DFT results

According to DFT (LDA), a (001) film of NiSi (about 11 Å thick, with Ir for the outermost Ni) has a work function of 4.89 eV.